Within DFT-r2SCAN, hexagonal SrPdPt3B (P6/mmm, No. 191) is found to have a reflectance (450 nm) of 50 %, a reflectance (550 nm) of 57 %, a reflectance (633 nm) of 55 % and a reflectance (650 nm) of 56 %. monoclinic Y2Rh2Sn (C2/c, No. 15) was studied in DFT-r2SCAN, where its reflectance (450 nm) equals 49 %, its reflectance (550 nm) equals 50 %, its reflectance (633 nm) equals 52 % and its reflectance (650 nm) equals 53 %. Within r²SCAN shifted to the HSE06 gap, triclinic Li7PaO6 (P1, No. 1) is found to have a refractive index at long wavelengths of 1.76, an electronic permittivity of 3.08, a refractive index at 589 nm of 1.78, a birefringence at long wavelengths of 0.027, a birefringence at 589 nm of 0.028 and a Abbe number of 48. Within DFT-r2SCAN, the 99Ru Mössbauer effect in orthorhombic La2RuIrIn4 (Amm2, No. 38) is found to have an isomer shift against Ru metal (Ru) of -0.49 mm/s, a quadrupole coupling (Ru) of 1.22 mm/s, a field gradient Vzz (Ru) of 15.8 ×10²¹ V/m² and a field gradient's asymmetry (Ru) of 0.22. triclinic CuAlBrCl3 (P1, No. 1) was studied in r²SCAN+rVV10, where its distance to the next valence band equals 0.01 eV. Within DFT-r2SCAN, Cu2TeSe3 (Cc) is found to have an elastic constant (C11) of 83.9 GPa, an elastic constant (C12) of 34.5 GPa, an elastic constant (C13) of 21.6 GPa, an elastic constant (C22) of 85.6 GPa, an elastic constant (C23) of 26.5 GPa and an elastic constant (C33) of 70.4 GPa. orthorhombic LiGe3P3 (Pmc21, No. 26) was studied in DFT-r2SCAN, where its nearest neighbours (Ge–P) equals 2.32 Å and its nearest neighbours (Li–P) equals 2.75 Å. Y4Rh2Pd (I-42d) was studied in DFT-r2SCAN, where its energy of formation equals -0.8 eV/atom.